With DFT (r2SCAN), we obtain for MoN3Zr2 (space group P-62m) a G-modulus of 144 GPa and an elastic modulus (E) of 363 GPa.

With r2SCAN+U, we obtain for Al5Be4O16V3 (space group P2_1/m) a G-modulus of 141 GPa and an elastic modulus (E) of 350 GPa.

With DFT (r2SCAN), we obtain for Fe5Ge2Mn (space group I4/mmm) a G-modulus of 70.3 GPa and an elastic modulus (E) of 182 GPa.

Calculations on Fe3O6W (space group Pa-3) with r2SCAN+U yield a G-modulus of 48 GPa and an elastic modulus (E) of 128 GPa.